We ran r2SCAN on the 11 O atoms (those within 4 Å of the defect) at an O vacancy (charge +2; the missing O was bonded to 3 In and 1 Zn; nearest metals In at 2.1 Å, Zn at 2.2 Å, In at 2.4 Å, In at 2.9 Å and Ga at 3.0 Å) in amorphous InGaZnO4 (remark: not checked against measurements; a learned potential made the glass; without the cell's charged background, about 0.2 eV higher per unit of positive charge) and found that its mean initial-state O 1s binding-energy shift (relative to the same atoms without the defect) is 0.20 eV.